HSE06 on r²SCAN geometries predicts that a Ga atom (bonded to 5 O; 2.48 Å from the defect) at an O vacancy holding two H (charge +2; as one H on metal and a hydroxyl; the missing O was bonded to 3 Ga; nearest metals Ga at 1.9 Å, Ga at 2.0 Å, Ga at 2.1 Å, Zn at 3.0 Å and Ga at 3.1 Å) in amorphous Ga-Zn oxide (Ga:Zn = 5:1) (remark: such values missed their lab check; a learned potential made the glass) has a quadrupole coupling C_Q of ⁷¹Ga of 15.3 MHz. LAK on r²SCAN geometries predicts that a Ga atom (bonded to 4 O at 1.84 to 1.89 Å) in amorphous ternary oxide containing gallium and zinc in a mole ratio of 1 to 2 (defect-free, quenched sample 4) (remark: such values missed their lab check; a learned potential made the glass; the sign means little, as η is near 1) has a quadrupole coupling C_Q of ⁷¹Ga of 12.0 MHz. r²SCAN with semicore states predicts that a Ga atom (bonded to 4 O at 1.81 to 1.89 Å) in amorphous 3:2:1 indium-gallium-zinc oxide (defect-free, quenched sample 8) (remark: such values missed their lab check; a learned potential made the glass) has a quadrupole coupling C_Q of ⁷¹Ga of 15.5 MHz. HSE06 on r²SCAN geometries predicts that a Ga atom (with a share of the trapped electrons; neighbours O at 1.87, 1.91 and 1.94 Å; nearest metal Ga at 2.39 Å; 4.64 Å from the defect) at interstitial H (charge -1; as a hydroxyl; nearest metals Ga at 2.3 Å, Zn at 2.5 Å, In at 2.6 Å, Ga at 3.1 Å and In at 3.1 Å) in amorphous In-Ga-Zn oxide (In:Ga:Zn = 2:3:1) (remark: such values missed their lab check; a learned potential made the glass; metals trap two of the electrons, and in HSE06 such forms are almost never as stable as charge +1; includes a lasting rearrangement of the glass) has a quadrupole coupling C_Q of ⁷¹Ga of -28.2 MHz and a field-gradient asymmetry η of 0.46. r²SCAN predicts that a Ga atom (neighbours O at 1.82, 1.85 and 1.94 Å; H at 1.63 Å; nearest metal Ga at 2.92 Å; 1.63 Å from the defect) at an O vacancy holding two H (charge 0; as two H on metals; the missing O was bonded to 2 Ga and 1 Zn; nearest metals Ga at 1.8 Å, Zn at 2.0 Å, Zn at 3.0 Å, Zn at 3.1 Å and Ga at 3.2 Å) in amorphous ternary oxide containing gallium and zinc in a mole ratio of 1 to 1 (remark: such values missed their lab check; a learned potential made the glass; includes a lasting rearrangement of the glass) has a quadrupole coupling C_Q of ⁷¹Ga of 15.1 MHz and a field-gradient asymmetry η of 0.46. LAK on r²SCAN geometries predicts that a Ga atom (with a share of the trapped electrons; neighbours O at 1.91, 1.98 and 1.98 Å; nearest metal Ga at 2.54 Å; 1.79 Å from the defect) at an O vacancy holding one H (charge -1; as H on metal; the missing O was bonded to 1 In and 2 Ga; nearest metals Ga at 1.7 Å, Ga at 1.8 Å, In at 2.4 Å, Zn at 2.8 Å and Zn at 3.2 Å) in amorphous-phase InGaZnO4 (remark: such values missed their lab check; a learned potential made the glass; metals trap two of the electrons, and in HSE06 such forms are almost never as stable as charge +1) has a quadrupole coupling C_Q of ⁷¹Ga of -29.4 MHz and a field-gradient asymmetry η of 0.37. r²SCAN predicts that a Ga atom (bonded to 4 O; 3.16 Å from the defect) at an O vacancy holding two H (charge 0; as two H on metals; the missing O was bonded to 4 In; nearest metals In at 2.1 Å, In at 2.2 Å, In at 2.3 Å, In at 2.4 Å and Ga at 3.2 Å) in amorphous 4:1:1 indium-gallium-zinc oxide (remark: such values missed their lab check; a learned potential made the glass) has a quadrupole coupling C_Q of ⁷¹Ga of 7.0 MHz and a field-gradient asymmetry η of 0.23. HSE06 on r²SCAN geometries predicts that a Ga atom (bonded to 4 O; 2.34 Å from the defect) at an O vacancy (charge +2; the missing O was bonded to 3 Ga; nearest metals Ga at 2.0 Å, Ga at 2.2 Å, Ga at 2.3 Å, Ga at 3.2 Å and In at 3.5 Å) in amorphous In-Ga oxide (In:Ga = 1:1) (remark: such values missed their lab check; a learned potential made the glass) has a quadrupole coupling C_Q of ⁷¹Ga of 29.3 MHz. HSE06 on r²SCAN geometries gives a Ga atom (bonded to 4 O; 3.61 Å from the defect) at interstitial H (charge +1; as a hydroxyl; nearest metals Ga at 2.5 Å, Zn at 2.6 Å, In at 3.0 Å, Zn at 3.0 Å and Zn at 3.1 Å) in amorphous 1:3:6 indium-gallium-zinc oxide (remark: such values missed their lab check; a learned potential made the glass) a quadrupole coupling C_Q of ⁷¹Ga of 18.5 MHz. LAK on r²SCAN geometries predicts that a Ga atom (bonded to 5 O; 3.25 Å from the defect) at an O vacancy holding two H (charge 0; as two H on metals; the missing O was bonded to 3 Ga; nearest metals Ga at 1.9 Å, Ga at 2.3 Å, Ga at 2.7 Å, Ga at 3.0 Å and Ga at 3.3 Å) in amorphous ternary oxide containing indium and gallium in a mole ratio of 1 to 2 (remark: such values missed their lab check; a learned potential made the glass; includes a lasting rearrangement of the glass) has a quadrupole coupling C_Q of ⁷¹Ga of 11.4 MHz. LAK on r²SCAN geometries gives a Ga atom (bonded to 4 O; 3.50 Å from the defect) at interstitial H (charge +1; as a hydroxyl; nearest metals Ga at 2.4 Å, Ga at 2.5 Å, Zn at 2.5 Å, Ga at 2.6 Å and Ga at 3.4 Å) in amorphous ternary oxide containing gallium and zinc in a mole ratio of 2 to 1 (remark: such values missed their lab check; a learned potential made the glass; includes a lasting rearrangement of the glass) a quadrupole coupling C_Q of ⁷¹Ga of -6.8 MHz. LAK on r²SCAN geometries predicts that a Ga atom (bonded to 5 O; 2.82 Å from the defect) at interstitial H (charge +1; as a hydroxyl; nearest metals Ga at 2.3 Å, Ga at 2.6 Å, Ga at 2.8 Å, Ga at 2.8 Å and Ga at 2.8 Å) in amorphous ternary oxide containing indium and gallium in a mole ratio of 1 to 5 (remark: such values missed their lab check; a learned potential made the glass) has a quadrupole coupling C_Q of ⁷¹Ga of 15.1 MHz. LAK on r²SCAN geometries predicts that a Ga atom (bonded to 4 O; 3.93 Å from the defect) at an O vacancy with one H 3.3 Å away (charge -1; as H on metal; the missing O was bonded to 2 Ga and 1 Zn; the metals nearest to the vacant site are In at 1.5 Å, Ga at 1.8 Å, Zn at 2.1 Å, In at 3.2 Å and Ga at 3.3 Å) in amorphous In-Ga-Zn oxide (In:Ga:Zn = 1:2:1) (remark: such values missed their lab check; a learned potential made the glass; metals trap two of the electrons, and in HSE06 such forms are almost never as stable as charge +1; the sign means little, as η is near 1) has a quadrupole coupling C_Q of ⁷¹Ga of -11.6 MHz. LAK on r²SCAN geometries gives a Ga atom (bonded to 4 O; to 5 O without the defect; 2.88 Å from the defect) at an O vacancy holding two H (charge +2; as one H on metal and a hydroxyl; the missing O was bonded to 3 Ga; nearest metals Ga at 1.7 Å, Ga at 2.1 Å, Ga at 2.9 Å, Ga at 3.3 Å and Ga at 3.4 Å) in amorphous-phase Ga2O3 (remark: such values missed their lab check; a learned potential made the glass; the sign means little, as η is near 1) a quadrupole coupling C_Q of ⁷¹Ga of 28.3 MHz. r²SCAN with semicore states predicts that a Ga atom (bonded to 5 O at 1.90 to 2.00 Å) in amorphous 2:1:3 indium-gallium-zinc oxide (defect-free, quenched sample 3) (remark: such values missed their lab check; a learned potential made the glass) has a quadrupole coupling C_Q of ⁷¹Ga of 23.3 MHz. r²SCAN gives a Ga atom (bonded to 5 O; 3.31 Å from the defect) at interstitial H (charge +1; as a hydroxyl; nearest metals Ga at 2.4 Å, Ga at 2.5 Å, Ga at 2.5 Å, Zn at 2.6 Å and In at 3.1 Å) in amorphous 1:3:2 indium-gallium-zinc oxide (remark: such values missed their lab check; a learned potential made the glass) a quadrupole coupling C_Q of ⁷¹Ga of 9.5 MHz and a field-gradient asymmetry η of 0.64.